hydroxyl-terminated α-Al₂O₃(0001) at a bridging OH coverage of 15.3 nm⁻², surface O atom (bonded to 2 Al, and to Al of the adsorbate; accepting an H bond from O; level with the adsorbate-free surface's top heavy atom) beside the adsorbed product of the step O-AlMe2* + O → O-AlMe(CH2)* + OH (earlier: AlMe3 monomer binds at O-H and loses Me as CH4), adsorbate coverage of 0.73 per nm² by r2SCAN+rVV10 (remark: the product may have lower forms) -> shortest O–Al bond 1.80 Å, d_max(O–Al) 1.89 Å, O(surface)-Al(adsorbate) bond distance 1.77 Å, H-to-acceptor distance in the hydrogen bond received from oxygen 2.25 Å